DFT results

compound, symmetry, system, method, calculated smallest direct gap [eV]
TlCl2Br, Cm, P = 3 GPa, r2SCAN+D3(BJ), 2.071